First-principles data

Compound & Space group & Theory & Result & lab value \\
\hline
Ba7LuCu24O32 & Fmmm & r2SCAN+U & density 5.70 g/cm³; energy above competing phases 46 meV/atom; states at Fermi level 0.17 per eV per atom & - \\
hemimorphite (Zn$_4$Si$_2$O$_7$(OH)$_2$·H$_2$O) & - & r2SCAN+rVV10 & density 3.52 g/cm³; energy above competing phases 18 meV/atom; cohesive energy 4.59 eV/atom & density 3.45 g/cm³ (hemimorphite, specific gravity) \\
Y$_2$RuIn & Fm$\bar{3}$m & r2SCAN & density 7.15 g/cm³; energy above competing phases 118 meV/atom; cohesive energy 4.64 eV/atom; states at Fermi level 0.52 per eV per atom & - \\
WRh$_{31}$ & Pm$\bar{3}$m & r2SCAN & density 12.72 g/cm³; energy above competing phases 12 meV/atom; cohesive energy 5.53 eV/atom; states at Fermi level 1.19 per eV per atom & - \\
Na$_2$Zn$_3$ & R$\bar{3}$m & r2SCAN & density 3.86 g/cm³; energy above competing phases 59 meV/atom; cohesive energy 1.33 eV/atom; states at Fermi level 0.33 per eV per atom & - \\
Bi$_3$SbSe$_6$ & R$\bar{3}$m & r2SCAN+rVV10 & density 7.10 g/cm³; energy above competing phases 4 meV/atom; cohesive energy 3.06 eV/atom & - \\
BaS2 & C2/c & r2SCAN & density 3.74 g/cm³; energy above competing phases -8 meV/atom; cohesive energy 4.32 eV/atom & density 3.84 g/cm³ (YbS2 type, single crystal, X-ray density, X-ray diffraction) \\
Ba$_6$NpO$_8$ & Fm$\bar{3}$m & r2SCAN & density 6.08 g/cm³; energy above competing phases 26 meV/atom; cohesive energy 5.58 eV/atom & - \\
InMoO$_4$ & Cmmm & r2SCAN+U & density 6.31 g/cm³; energy above competing phases 8 meV/atom & - \\
CsVN$_2$ & Fd$\bar{3}$m & r2SCAN & density 4.89 g/cm³; energy above competing phases -198 meV/atom; cohesive energy 4.70 eV/atom & - \\
Ga2SiS & I-42d & r2SCAN & density 3.85 g/cm³; energy above competing phases 51 meV/atom; cohesive energy 3.66 eV/atom & - \\
Y$_6$Se$_3$S$_2$ & R$\bar{3}$m & r2SCAN & density 5.22 g/cm³; energy above competing phases 14 meV/atom; cohesive energy 5.39 eV/atom; states at Fermi level 0.45 per eV per atom & - \\
MnFe$_{64}$Si$_{63}$ & Pm$\bar{3}$m & r2SCAN & density 6.90 g/cm³; energy above competing phases 6 meV/atom; cohesive energy 4.93 eV/atom; states at Fermi level 0.10 per eV per atom & - \\
Zn$_2$AlO$_2$N & Cmc2$_1$ & r2SCAN+rVV10 & density 5.04 g/cm³; energy above competing phases 21 meV/atom; cohesive energy 4.66 eV/atom & - \\
Sr$_{16}$Sc$_7$GaW$_8$O$_{48}$ & P$\bar{1}$ & r2SCAN+U & density 6.49 g/cm³; energy above competing phases 3 meV/atom & - \\
molybdomenite (lead selenite) & - & optB86b-vdW & density 6.98 g/cm³; energy above competing phases -60 meV/atom & density 7 g/cm³ (monoclinic, 298 K) \\